Simulation summary

monoclinic intermetallic TiAu₆Sn in C2/m, +2.25% biaxial strain in the (001) plane | r²SCAN | lattice constant a 9.314 Å | lattice constant b 4.275 Å | lattice constant c 8.131 Å | density 15.43 g/cm³ | mean distance to the nearest neighbour 2.828 Å | shortest distance from Au to its first shell of neighbours 2.801 Å
orthorhombic Cr₄Cu₂CN in Pmm2, +1.5% uniaxial strain along [001] | GGA-PBEsol (remark: doubtful) | lattice constant a 2.701 Å | lattice constant b 3.860 Å | lattice constant c 7.857 Å | density 7.320 g/cm³ | mean distance to the nearest neighbour 2.043 Å | shortest distance from C to its first shell of neighbours 1.877 Å
monoclinic ordered Ag₃Al₀.₅Ga₁.₅ in Cm | GGA-PBEsol | calculated band gap 0.00 eV
orthorhombic strontium copper oxide (SrCu₂O₃) in Cmmm | PET-OMat-S (machine-learned potential) | volume 13.7 Å³ per atom
rhombohedral KTlC₂O₆ in R3̄ | HSE06+BSE | binding energy of the lowest direct exciton 1.336 eV | energy of the lowest bright exciton 3.181 eV | onset of strong absorption (10 per μm) 3.019 eV | reflectance at 589 nm 11.03 % | refractive index at 589 nm 1.995
Mn2P in P63/mmc | r²SCAN | density of states within about 0.2 eV of the Fermi level 0.638 states/eV per atom | shear modulus (Hill average) 107.5 GPa | Young's modulus (Hill average) 278.3 GPa | elastic constant C11 321.0 GPa | elastic constant C12 121.1 GPa | elastic constant C13 187.9 GPa
tetragonal hafnium ruthenium palladium phosphide (Hf₂RuPdP₂) in P4̄m2 | GGA-PBEsol (remark: without LO-TO splitting) | top optical phonon 290 cm⁻¹
LaCoC2 in P41 | HSE | calculated smallest direct gap 0.619 eV
trigonal Hg₂Cd₂SeTe₃ in P3m1 | MACE-MPA-0 (machine-learned potential) (remark: without LO-TO splitting) | top optical phonon 158 cm⁻¹
triclinic CdBiAsO₅ in P1̄, +1.5% biaxial strain in the (001) plane | r²SCAN | mean electron mass 1.15 electron masses
hexagonal Hf₂N₂Se in P6₃/mmc, +1.6% biaxial strain in the (0001) plane | r²SCAN | strain normal to the (0001) plane -1.109 %
BeSnPSb in Cc, on the lattice of BeSnPAs | HSE | calculated smallest direct gap 0.579 eV
tetragonal intermetallic Ag₄Cu₅ in I4/mmm | OFR2 | density of states within about 0.2 eV of the Fermi level 0.318 states/eV per atom
tetragonal cobalt platinum palladium silicide (Co₂PtPdSi₂) in P4̄m2 | GGA-PBEsol | lowest optical phonon at the zone centre (negative if imaginary) 111.4 cm⁻¹
monoclinic C₁₄H₈Se₂ in P2₁/c, at 3 GPa | rVV10 | calculated smallest direct gap 2.098 eV
tetragonal intermetallic Ti₅Fe₄Rh in P4/mmm | GGA-PBEsol | bulk modulus 207 GPa